First-principles data

formula & system & functional & O–H separation at the saddle point for the bond that breaks [Å] & lower bound on the saddle-point imaginary frequency [1/cm] & zero-point vibrational energy (ZPVE) correction to the transition-state energy vs separated reactants [eV] \\
\hline
clean (111) facet of Cu & reaction HCOOH → O2CH* + H* (by O-H scission), 0.88 nm² surface unit cell & r²SCAN+rVV10 & 1.49 & 1029 & -0.20 \\